DFT results

According to r2SCAN, Ni<sub>3</sub>SnN in Pm-3m, No. 221 has a ρ of 8.87 g/cm3, an E<sub>hull</sub> (compound itself excluded from the hull) of 103 meV/atom, a crystal binding energy relative to isolated atoms of 4.41 eV per atom and a D(E<sub>F</sub>) of 0.73 per eV per atom.